First-principles data

cubic Sc11Ru4(100) slab [Fm-3m] | DFT (r2SCAN) | surface energy 1.56 J m⁻²
La3Sc2Ga3O12 [Ia-3d], (110) surface | DFT (r2SCAN) | surface energy 1.52 J m⁻²
orthorhombic AlSnF5(110) slab [Immm] | r²SCAN+rVV10 | surface energy 0.28 J m⁻²
tetragonal Hg3BeS4(001) slab [I-42m] | r²SCAN+rVV10 | surface energy 0.43 J m⁻²
Rb12Au6O [R-3], (0001) surface | r²SCAN+rVV10 | surface energy 0.18 J m⁻²
tetragonal ZrRhCu2(001) slab [I4/mmm] | r²SCAN+rVV10 | surface energy 2.27 J m⁻²
orthorhombic Mg3MoN4(110) slab [Pmn21] | DFT (r2SCAN) | surface energy 1.28 J m⁻²
wurtzite LiBr(10-10) slab [P63mc] | DFT (r2SCAN) | surface energy 0.20 J m⁻²
tetragonal BaAg6Ge2(102) slab [P4/mmm] | r²SCAN+rVV10 | surface energy 1.00 J m⁻²
monoclinic LaN2(10-1) slab [C2/c] | DFT (r2SCAN) | surface energy 0.80 J m⁻²
Rb2SnAs2 [Ibam], (110) surface | r²SCAN+rVV10 | surface energy 0.30 J m⁻²
Ag5Te3 [I4/mcm], (321) surface | r²SCAN+rVV10 | surface energy 0.36 J m⁻²
CaHgSn [P63mc], (20-23) surface | DFT (r2SCAN) | surface energy 0.78 J m⁻²
monoclinic MoGeAs(20-3) slab [C2/m] | DFT (r2SCAN) | surface energy 1.37 J m⁻²
Sr4CaO5 [I4/m], (310) surface | DFT (r2SCAN) | surface energy 0.64 J m⁻²
sillimanite (Al2SiO5), (010) face | DFT (r2SCAN) | surface energy 0.77 J m⁻²
orthorhombic TaI2Cl2(010) slab [Immm] | r²SCAN+rVV10 | surface energy 0.15 J m⁻²
YMn2O6 [P-31m], (10-10) surface | DFT (r2SCAN) | surface energy 0.68 J m⁻²
Pt6B [C2/c], (001) surface | DFT (r2SCAN) | surface energy 1.57 J m⁻²
γ-Sr2GeSe4(001) slab | DFT (r2SCAN) | surface energy 0.42 J m⁻²
TaNbCu2Al2 [Amm2], (102) surface | DFT (r2SCAN) | surface energy 2.42 J m⁻²
triclinic Cu2ZnSnTe2Se2(20-1) slab [P1] | DFT (r2SCAN) (remark: may be polar) | surface energy 0.42 J m⁻²
hexagonal ZrMn6Sn6(0001) slab [P6/mmm] | DFT (r2SCAN) | surface energy 0.82 J m⁻²
Cu2InS3 [Fdd2], (010) surface | r²SCAN+rVV10 | surface energy 0.69 J m⁻²